Simulation summary

1. Hf3Zr2In (space group Cmmm): r²SCAN electrons per atom (filled shells, Hf 5d) 3.0, band centre from the Fermi level (filled shells, Hf 5d) -1.49 eV, electrons per atom (filled shells, Zr 4d) 3.1, band centre from the Fermi level (filled shells, Zr 4d) -1.49 eV, electrons per atom (filled shells, In 5s) 1.1, band centre from the Fermi level (filled shells, In 5s) -6.35 eV
2. TbRhSn (space group P$\bar{6}$2m, No. 189): r²SCAN electrons per atom (filled shells, Tb 5d) 2.1, band centre from the Fermi level (filled shells, Tb 5d) -2.34 eV, electrons per atom (filled shells, Rh 4d) 8.4, band centre from the Fermi level (filled shells, Rh 4d) -2.27 eV, electrons per atom (filled shells, Sn 5s) 1.3, band centre from the Fermi level (filled shells, Sn 5s) -7.76 eV
3. CdTaSbO$_6$ (space group P$\bar{3}$1c, No. 163): r²SCAN electrons per atom (filled shells, Cd 4d) 10, band centre from the valence band top (filled shells, Cd 4d) -5.76 eV, electrons per atom (filled shells, Ta 5d) 2.3, band centre from the valence band top (filled shells, Ta 5d) -3.40 eV, electrons per atom (filled shells, Sb 5s) 0.7, band centre from the valence band top (filled shells, Sb 5s) -7.54 eV
4. TlHg$_3$Cl$_7$ (space group C2/m, No. 12): r2SCAN+rVV10 electrons per atom (filled shells, Tl 6s) 2.0, band centre from the valence band top (filled shells, Tl 6s) -3.15 eV, electrons per atom (filled shells, Tl 6p) 0.7, electrons per atom (filled shells, Hg 5d) 9.9, band centre from the valence band top (filled shells, Hg 5d) -5.77 eV, electrons per atom (filled shells, Cl 3p) 5.5
5. La3Pt3Zn (space group Cmcm): r²SCAN electrons per atom (filled shells, Zn 3d) 10, band centre from the Fermi level (filled shells, Zn 3d) -7.44 eV
6. Sr2Ag3In2 (space group Cmcm): r²SCAN electrons per atom (filled shells, Ag 4d) 9.8, band centre from the Fermi level (filled shells, Ag 4d) -5.10 eV, electrons per atom (filled shells, In 5s) 1.4, band centre from the Fermi level (filled shells, In 5s) -5.48 eV, electrons per atom (filled shells, In 5p) 2.6, band centre from the Fermi level (filled shells, In 5p) -2.42 eV
7. Th2Zn17-type Gd$_2$Co$_{17}$: r²SCAN electrons per atom (filled shells, Gd 5d) 2.6, band centre from the Fermi level (filled shells, Gd 5d) -2.87 eV, electrons per atom (filled shells, Gd 4f) 7.0, band centre from the Fermi level (filled shells, Gd 4f) -4.84 eV, electrons per atom (filled shells, Co 3d) 7.7, band centre from the Fermi level (filled shells, Co 3d) -2.90 eV
8. Zr$_6$Mn$_7$ (space group C2/m, No. 12): r²SCAN electrons per atom (filled shells, Zr 4d) 3.2, band centre from the Fermi level (filled shells, Zr 4d) -1.48 eV, electrons per atom (filled shells, Mn 3d) 5.6, band centre from the Fermi level (filled shells, Mn 3d) -2.77 eV